transition-state theory on optB88-vdW//r²SCAN+rVV10 run on clean Ru(0001) surface, reaction Ru(C6H6)(chd) → C12H13Ru* + H* (by C-H scission; Ru(C6H6)(chd) = (benzene)(1,3-cyclohexadiene)ruthenium) at a full inhibitor layer of acetylacetone (enol) (bound by Hacac → C5H7O2* + ½ H2; 2.5 per nm²), less one molecule per cell,, 1.57 nm² surface unit cell, gas-phase pressure of 10 Pa (remark: not checked against measurements; a spectator ligand has slipped on or left its metal; with estimated vibrations) finished: Arrhenius activation energy Ea with the adsorbed state as initial state, T = 250 °C = 0.76 eV, log10 of the surface reaction rate constant relative to the adsorbed state, k in s⁻¹, T = 250 °C = 5.6, lg of the reactive collision probability at the surface at 250 °C = -3.9
transition-state theory on ωB97M-V//r²SCAN+rVV10 run on amorphous Si3N4 with 4.3 NH2 and 4.3 NH per nm², reaction N-H* + Ru(EtCp)2 → N-Ru(EtCp)* + EtCpH (Ru(EtCp)2 = bis(ethylcyclopentadienyl)ruthenium) at a full inhibitor layer of benzoic acid (bound by PhCOOH + NH2* → C7H5O2* + NH3; 4.3 per nm²), less one molecule per cell,, 1.16 nm² cell, gas at 10 Pa (remark: not checked against measurements; from a constrained structure, not a true saddle; its edge-sharing tetrahedra may be unusually reactive; one patch of a glass that a learned potential made; the slab has a lower form; with estimated vibrations) finished: Arrhenius activation energy Ea with the adsorbed state as initial state, T = 250 °C = 5.58 eV, log10 of the surface reaction rate constant relative to the adsorbed state, k in s⁻¹, T = 250 °C = -40.9, lg of the reactive collision probability at the surface at 250 °C = -50.5